When vanadium (V, which isn't a vacancy) on Ga's site in alpha-Ga2O3 (R-3c) is calculated with HSE, the distance from the V atom to its nearest neighbour, O (charge -1) is 2.06 Å and the displacement of the V atom from the lattice site (charge -1) is 0.05 Å.
When vanadium (V, which isn't a vacancy) on Ba's site in tetragonal BaTiO3 (P4mm) is calculated with r²SCAN (remark: the perfect host is probably unstable at 0 K), the distance from the V atom to its nearest neighbour, O (charge +3) is 1.58 Å, the displacement of the V atom from the lattice site (charge +3) is 1.24 Å, the distance from the V atom to its nearest neighbour, O (charge +1) is 1.96 Å, the displacement of the V atom from the lattice site (charge +1) is 1.06 Å, the distance from the V atom to its nearest neighbour, O (charge 0) is 2.00 Å and the displacement of the V atom from the lattice site (charge 0) is 0.92 Å.
We ran HSE on vanadium on the Si site in zircon-type HfSiO4 and found that its distance from the V atom to its nearest neighbour, O (charge -2) is 1.89 Å and its displacement of the V atom from the lattice site (charge -2) is 0.00 Å.